First-principles data

With HSE06, we obtain for W substituting for Bi (next to 3 S) in Bi3Te2S (space group P-3m1) (16.7% W) a theoretical gap between the highest occupied and lowest unoccupied levels of 0.130 eV, a M_tot per cell of 2.985 μ_B and a maximum spin magnetic moment on a single atom of 2.349 μ_B. Calculations on a Fe_Rh center in V6RhGa (space group Pm-3, No. 200) (substituted fraction x = 1/4) with HSE06 yield a ΔE_sub of 2.33 eV. Calculations on the Zr3PtPd2Al3 (10-10) surface (space group P-62m, No. 189) (11.9 Å thick film) with r2SCAN yield an electronic density of states near the Fermi level (within about 0.2 eV) of 0.623 states/eV per atom. With r2SCAN, we obtain for a Ni_Cu center in La3Cu2Zn7 (space group C2/m, No. 12) (substituted fraction x = 1/6) an electronic density of states near the Fermi level (within about 0.4 eV) of 0.580 states/eV per atom. Calculations on NaLi2AgI4 (space group Aem2, No. 39) with PET-MAD-S 1.6 (machine-learned potential) yield a bulk modulus B of 16 GPa. With HSE12, we obtain for the PtNi2Si3 (11-20) surface (space group R3m, No. 160) (3.7 Å thick film) an electronic density of states near the Fermi level (within about 0.2 eV) of 0.409 states/eV per atom. With HSE06, we obtain for PdNiGe (space group P21/m) a V/N of 13.4 Å3/atom. Calculations on AgBSe2 (space group I-42d, No. 122) with PBEsol (remark: without LO-TO splitting) yield a maximum zone-center phonon frequency (no LO-TO splitting) of 579 cm⁻¹. Calculations on a Sn_Ge center in Y8GaGe3Te4 (space group R-3m, No. 166) (substituted fraction x = 1/6) with r2SCAN yield a cell parameter a of 8.494 angstrom, a cell parameter along the c axis of 21.53 angstrom, a ⟨d⟩ from the doped site to its 6 NNs of 3.016 angstrom and a relative change in mean atomic volume of 1.127 %. With HSE06, we obtain for melilite-type Sr2ZnGe2OS6 a bulk modulus B of 47 GPa. Calculations on the WPt2Ni (100) surface (space group I4/mmm, No. 139) (7.6 Å thick film) with LDA yield an electronic density of states near the Fermi level (within about 0.2 eV) of 0.730 states/eV per atom. With HSE06, we obtain for a Co_Cr center in Cr2InS4 (space group I41/amd, No. 141) (substituted fraction x = 1/8) a M_tot per cell of 23.56 μ_B and a maximum spin magnetic moment on a single atom of 3.179 μ_B. Calculations on a (10-10)-oriented slab of Co2Ni2Cu (around 8 Å in thickness, indices relative to the ordered structure's axes, outermost Ni exchanged for Ir) with HSE12s yield a net magnetic moment μ of 1.16 μ_B/atom. With TASK, we obtain for the CsNaPo (100) surface (space group P4/nmm, No. 129) (10.7 Å thick film) an ionization energy of 3.48 eV. With HSE06, we obtain for the PdCrO4 (110) surface (space group I41md, No. 109) (4.5 Å thick film) (remark: doubtful: this k-mesh is coarse for a metal) a CBM depth below vacuum of 5.77 eV. With OFR2, we obtain for a Ga_Au center in Zr2AuAl2 (space group C2/m, No. 12) (substituted fraction x = 1/6) an electronic density of states near the Fermi level (within about 0.4 eV) of 0.600 states/eV per atom. Calculations on PdPtCu5 (space group Cm, No. 8) with HSE06 yield an electronic density of states near the Fermi level (within about 0.4 eV) of 0.281 states/eV per atom. Calculations on a sheet of ZnTe (space group R-3m) (1 layer) with LDA yield a cleavage energy of 0.24 J m-2. Calculations on the RbSnCl3 (001) surface (space group P21/m, No. 11) (7.8 Å thick film) with HISS yield a theoretical smallest valence-to-conduction band gap at the same k-point of 5.123 eV. With v2-sregTM, we obtain for a (10-10)-oriented slab of RhIn2 (thickness ~13 Å, Ga replacing the outermost In atoms) an electronic density of states near the Fermi level (within about 0.2 eV) of 0.470 states/eV per atom. Calculations on VPd (space group Pnma) with HISS yield an electronic density of states near the Fermi level (within about 0.4 eV) of 0.711 states/eV per atom. With r2SCAN, we obtain for La3YPo4 (space group Pm-3m, No. 221) (remark: doubtful: the cell and its end members may not have kept one structure) a LaPo–YPo mixing energy (Fm-3m endmembers as reference) of 19.90 meV per atom. With HSE06, we obtain for the NbFeNiGa (100) surface (space group I-4m2, No. 119) (7.7 Å thick film) a workfunction of 4.25 eV. Calculations on the (001) surface of LiInSi2O6 (space group C2/c) (5.1 Å film) with r2SCAN yield an ionization energy of 6.23 eV.